First-principles data

At the r2SCAN meta-GGA level, Sn₂PaLi₃Se₆ [C2/m, monoclinic] shows an effective electron mass in the b direction of 46 mₑ and an effective electron mass at 13° to the a direction of 46 mₑ. At the r²SCAN+rVV10 level, C₆H₁₃O₃PSe [Cc, monoclinic] shows an electron effective mass at 5° from the normal to the ab plane of 2.2 mₑ, an effective electron mass in the b direction of 2.9 mₑ and an effective electron mass at 5° to the a direction of 4.8 mₑ.